Within HSE, BeAlH5 (P21, monoclinic) is found to have a calculated smallest direct gap of 4.80 eV, a crystal density of 1.11 g/cm³ and an energy above the convex hull of competing phases of 13 meV per atom.
CaAgP (P63/mmc, hexagonal) was studied in HSE, where its calculated smallest direct gap equals 0.84 eV, its crystal density equals 4.71 g/cm³ and its energy above the convex hull of competing phases equals 31 meV per atom.
Within HSE, MgHfO2 (P63/mmc, hexagonal) is found to have a calculated smallest direct gap of 2.50 eV.
Cr2O4(OH)·H2O (P1) was studied in HSE, where its calculated smallest direct gap equals 2.60 eV.
CaHfF6 (Cmcm, orthorhombic) was studied in HSE, where its calculated smallest direct gap equals 9.39 eV, its crystal density equals 3.21 g/cm³ and its energy above the convex hull of competing phases equals 42 meV per atom.
Within HSE, TlBiCdSe3 (R3m, rhombohedral) is found to have a calculated smallest direct gap of 1.15 eV.
Within HSE, K2TlFe3O6 (P1, triclinic) is found to have a calculated smallest direct gap of 3.95 eV.
BaFe(CO3)2 (R-3, rhombohedral) was studied in r²SCAN, where its calculated smallest direct gap equals 0.89 eV.
K3Ag2Au7Se6 (C2/m, monoclinic) was studied in HSE, where its calculated smallest direct gap equals 2.44 eV and its crystal density equals 6.26 g/cm³.
Within HSEsol, Zn3Al2Te6 (Cm) is found to have a calculated smallest direct gap of 2.42 eV and a crystal density of 5.21 g/cm³.
Within HSE, RbCuF4 (I4/mcm, tetragonal) is found to have a calculated smallest direct gap of 3.45 eV and a crystal density of 4.22 g/cm³.
mullite-type Bi2Fe2Al2O9 was studied in r2SCAN+U, where its calculated smallest direct gap equals 2.73 eV.
Within HSE, RbTlBr3 (P21/m) is found to have a calculated smallest direct gap of 2.90 eV.
Within HSE, Na2BaS2 (P-3m1, trigonal) is found to have a calculated smallest direct gap of 4.00 eV.
Li2VCl4 (Imma, orthorhombic) was studied in r2SCAN+rVV10, where its calculated smallest direct gap equals 2.57 eV.
LuAcO3 (R-3c, rhombohedral) was studied in HSE, where its calculated smallest direct gap equals 5.26 eV and its crystal density equals 9.73 g/cm³.